1. AlPd3 (Pm-3m): vdW-DF-cx calculated band gap 0.00 eV
2. AcZn2PAs4 (I-42m): hybrid DFT (HSE06) (remark: doubtful: the k-points may have missed a band edge, or a crossing of bands) calculated band gap 0.15 eV
3. SnGe4Si (Imm2), at 1.5 GPa: GW (G0W0@r2SCAN) calculated band gap 0.74 eV
4. WPtS3Te (P3m1): rVV10 calculated band gap 0.00 eV